Simulation summary

| crystal | space group | case | theory | remark | result |
|---|---|---|---|---|---|
| orthorhombic Y2TiO5 | Pnma | interstitial Ti | DD-RSH-CAM | further charges may be stable | transition level (+3/+4) above Ev 3.17 eV; transition level (+3/+4) below Ec 3.74 eV; triple donor level (+2/+3) above Ev 4.27 eV; triple donor level (+2/+3) below Ec 2.64 eV; double donor level (+1/+2) above Ev 4.83 eV; double donor level (+1/+2) below Ec 2.08 eV |
| (0001)-oriented CsVS2O8 surface | P-3 | terminated by a half-occupied layer of Cs over O | r2SCAN+U | - | out-of-plane displacement of outer cesium atoms (positive away from the slab centre) -0.46 Å |